DFT results

When a rearranged form of fluorinated hexagonal La2O3(0001), with F, after adsorbing 3.3 HF per nm² (A = 1.20 nm² per surface cell) is calculated with RPBE//r²SCAN+rVV10 (remark: a rebuilt layer, which a real surface needn't reach), the shift of the vacuum level from the unmodified surface, relative to the potential deep in the slab is -0.18 eV. When the pristine monoclinic WO3(001) slab after adding 1.8 HCl per nm² as adsorbate (A = 1.08 nm² per surface cell) is calculated with r²SCAN+rVV10, the shift of the vacuum level from the unmodified surface, relative to the potential deep in the slab is 0.04 eV. We ran rev-vdW-DF2//r²SCAN+rVV10 on the clean rutile SnO2(110) surface with 3.1 H nm⁻² adsorbed (A = 1.29 nm² per surface cell) (remark: a rebuilt layer, which a real surface needn't reach; electrons probably enter the slab's conduction band, so it's sensitive to the cell and method; sensitive to the slab's thickness) and found that its shift of the vacuum level from the unmodified surface, relative to the potential deep in the slab is -1.75 eV. When Si(110) bearing one H per top Si atom, following adsorption of 3.2 HCl per nm² (A = 1.25 nm² per surface cell) is calculated with RPBE//r²SCAN+rVV10 (remark: a rebuilt layer, which a real surface needn't reach; r2SCAN+rVV10 missed its lab check on level shifts), the shift of the vacuum level from the unmodified surface, relative to the potential deep in the slab is 0.55 eV. We ran RPBE//r²SCAN+rVV10 on the reconstructed fluorinated wurtzite ZnO(10-10) surface bearing F, after replacement of 2.2 O atoms per nm² with 2 F each (A = 1.34 nm² per surface cell) (remark: a rebuilt layer, which a real surface needn't reach) and found that its shift of the vacuum level from the unmodified surface, relative to the potential deep in the slab is 0.05 eV. We ran HSE06//r²SCAN+rVV10 on hydroxylated tetragonal SrTiO3(001) (SrO termination, reconstructed) with Sr-Sr bridging OH and lattice OH, after adsorbing 1.7 HF per nm² (A = 1.21 nm² per surface cell) and found that its shift of the vacuum level from the unmodified surface, relative to the potential deep in the slab is 0.75 eV. When the clean (111) surface of Cu2O following HBr adsorption to a coverage of 4.8 molecules/nm² (A = 1.24 nm² per surface cell) is calculated with r²SCAN+rVV10 (remark: a rebuilt layer, which a real surface needn't reach), the shift of the vacuum level from the unmodified surface, relative to the potential deep in the slab is 0.71 eV. When β-Si3N4(10-10) (4.5 NH2/nm², 4.5 NH/nm²) after Cl substitution of 1.5 NH2/nm² (A = 1.32 nm² per surface cell) is calculated with RPBE//r²SCAN+rVV10, the shift of the vacuum level from the unmodified surface, relative to the potential deep in the slab is 0.59 eV. When hydroxylated monoclinic ZrO2(-111), with 4.5 bridging OH per nm², after adsorbing 0.8 HCl per nm² (1.33 nm² cell) is calculated with r²SCAN+rVV10 (remark: a rebuilt layer, which a real surface needn't reach), the shift of the vacuum level from the unmodified surface, relative to the potential deep in the slab is 0.25 eV. We ran r²SCAN+rVV10 on Cl-exchanged Ge(110):H (one H per top Ge atom) with 6.6 H per nm² converted to Cl (A = 1.36 nm² per surface cell) (remark: this method missed its lab check on level shifts) and found that its shift of the vacuum level from the unmodified surface, relative to the potential deep in the slab is 1.57 eV. We ran RPBE//r²SCAN+rVV10 on the initially bare bixbyite Y2O3(111) surface after replacement of 4.6 O/nm² with Br (2 Br per O replaced) (A = 1.94 nm² per surface cell) (remark: a rebuilt layer, which a real surface needn't reach) and found that its shift of the vacuum level from the unmodified surface, relative to the potential deep in the slab is 1.47 eV. We ran RPBE//r²SCAN+rVV10 on H/Si0.5Ge0.5(100)-p(2×2) (buckled dimers) at 13.1 H nm⁻², from the clean surface (A = 1.23 nm² per surface cell) (remark: a rebuilt layer, which a real surface needn't reach; one random arrangement of the alloy; r2SCAN+rVV10 missed its lab check on level shifts) and found that its shift of the vacuum level from the unmodified surface, relative to the potential deep in the slab is -0.18 eV. When hydroxylated MgO(111), with 13.1 bridging OH per nm², after replacing 13.1 OH per nm² by F (0.92 nm² cell) is calculated with r²SCAN+rVV10, the shift of the vacuum level from the unmodified surface, relative to the potential deep in the slab is 4.26 eV. When the 4H-SiC(000-1) surface with every top C atom bearing one H, once 4.1 HCl/nm² have been adsorbed (A = 0.98 nm² per surface cell) is calculated with RPBE//r²SCAN+rVV10 (remark: a rebuilt layer, which a real surface needn't reach; on the hexagonally stacked one of this polytype's two terraces; r2SCAN+rVV10 missed its lab check on level shifts), the shift of the vacuum level from the unmodified surface, relative to the potential deep in the slab is 1.34 eV. We ran r²SCAN+rVV10 on the (101) surface of anatase TiO2, initially clean, following adsorption of 7.8 HCl nm⁻² (A = 1.16 nm² per surface cell) (remark: a rebuilt layer, which a real surface needn't reach) and found that its shift of the vacuum level from the unmodified surface, relative to the potential deep in the slab is 0.97 eV. We ran rev-vdW-DF2//r²SCAN+rVV10 on the (10-10) face of GaN, capped with one F per top-layer Ga and one H per top-layer N, after adsorbing 6.1 HF per nm² (A = 0.99 nm² per surface cell) (remark: a rebuilt layer, which a real surface needn't reach) and found that its shift of the vacuum level from the unmodified surface, relative to the potential deep in the slab is 0.69 eV. When AlN(10-10):F,H (one F per top Al, one H per top N) with 1.1 N nm⁻² each swapped for 3 F (A = 0.93 nm² per surface cell) is calculated with HSE06//r²SCAN+rVV10 (remark: a rebuilt layer, which a real surface needn't reach), the shift of the vacuum level from the unmodified surface, relative to the potential deep in the slab is 0.28 eV. When a reconstructed alpha-cristobalite SiO2(101) slab with NH2, 2.5 HCl per nm² adsorbed (A = 1.63 nm² per surface cell) is calculated with r²SCAN+rVV10 (remark: the surface is metastable, as it has a lower form), the shift of the vacuum level from the unmodified surface, relative to the potential deep in the slab is 1.30 eV. We ran r²SCAN+rVV10 on initially clean rutile GeO2(110) with 5.6 O atoms per nm² each replaced by 2 Cl atoms (A = 1.07 nm² per surface cell) (remark: a rebuilt layer, which a real surface needn't reach; sensitive to the slab's thickness) and found that its shift of the vacuum level from the unmodified surface, relative to the potential deep in the slab is -0.72 eV. When H/GaAs(110) with 11.8 H atoms nm⁻² adsorbed on the originally clean surface (A = 1.35 nm² per surface cell) is calculated with rev-vdW-DF2//r²SCAN+rVV10 (remark: a rebuilt layer, which a real surface needn't reach; r2SCAN+rVV10 missed its lab check on level shifts), the shift of the vacuum level from the unmodified surface, relative to the potential deep in the slab is 0.23 eV. We ran r²SCAN+rVV10 on the (010) surface of α-MoO3 with 7.0 HF per nm² adsorbed on the clean surface (A = 1.29 nm² per surface cell) (remark: a rebuilt layer, which a real surface needn't reach; the slab may be too thin) and found that its shift of the vacuum level from the unmodified surface, relative to the potential deep in the slab is -0.50 eV.